Simulation summary

Calculations on Sn3Ge7Si6 in R3m with r2SCAN yield an atomic volume of 24 A^3/atom.